DFT results

According to r²SCAN with the gap of HSE06, with independent particles, RhFeLa2O6 [P21/c, monoclinic] has a thin-film extinction coefficient (k) at λ = 193 nm of 0.94 and a thin-film refractive index (n) at λ = 193 nm of 2.06.
According to r²SCAN+rVV10, DyNiAl2 [Cmcm] has a bulk elastic modulus of 101 GPa.